At the r2SCAN+rVV10 level, C₆H₈KN₅O₂ [C2/c] shows an elastic constant (C11) of 21.2 GPa, an elastic constant (C12) of 13.1 GPa, an elastic constant (C13) of 12.3 GPa, an elastic constant (C22) of 52.2 GPa, an elastic constant (C23) of 12.9 GPa and an elastic constant (C33) of 21.1 GPa.
According to r2SCAN meta-GGA, VCr [Pm3̄m] has an elastic constant (C11) of 279 GPa, an elastic constant (C12) of 65.0 GPa and an elastic constant (C44) of 49.4 GPa.